Compound & Space group & Case & Functional & Remark & Result \\
\hline
CaCu4In & F-43m & +1.5% uniaxial strain along [001] & r2SCAN+D3(BJ) & - & average DOS within approximately ±0.2 eV of the Fermi level 0.444 states/eV per atom \\
Ca1 Ga1 Ir2 Y1 & Imm2 & +1.5% [001]/[100] shear strain & r²SCAN & - & average DOS within approximately ±0.2 eV of the Fermi level 0.520 states/eV per atom; strain energy 0.663 meV atom⁻¹; shear stress 0.698 GPa \\
Cr1 Rh2 & Immm & - & r2SCAN+rVV10 & not the ground state; doubtful: a missing or small moment may come from starting with too little spin, or none & formation enthalpy 0.06 eV per atom \\
Al2 Ir3 Zr2 & R$\bar{3}$m & - & mBEEF & - & average DOS within approximately ±0.2 eV of the Fermi level 0.245 states/eV per atom \\
Ba2SeH2 & P-3m1 & at 8 GPa & WC & - & calculated E$_{gap}$ 1.79 eV \\
MgGa2Te3Se & P1 & - & SevenNet-l3i5 (machine-learned potential) & - & formation enthalpy -0.56 eV per atom \\
full-Heusler TiFe$_2$Ge & Fm$\bar{3}$m & - & GGA-PBEsol & - & lowest optical-branch frequency at the BZ center (negative for an imaginary mode) 246.9 1/cm \\
Li1 N1 S1 Sr2 & P4/mmm & - & PET-OMat-S (machine-learned potential) & - & lowest optical-branch frequency at the BZ center (negative for an imaginary mode) 36.43 1/cm \\
Cr1 Nb5 & Cmmm & - & PET-OMat-S (machine-learned potential) & without LO-TO splitting & highest optical phonon frequency at Γ 243 1/cm \\
N1 S3 Sc4 & Cmmm & - & r²SCAN & - & volumetric mass density 3.734 g cm⁻³; average nearest-neighbor distance 2.409 angstrom; lattice constant a 7.238 angstrom; unit-cell parameter b 10.12 angstrom; c-axis length 3.521 angstrom; average distance from the N site to its 6 nearest neighbors 2.312 angstrom \\
MgSn2 & R32 & - & vdW-DF-cx & - & formation enthalpy -0.10 eV per atom \\
B5N3PAs & Imm2 & - & r²SCAN & - & calculated min. direct gap 0.707 eV \\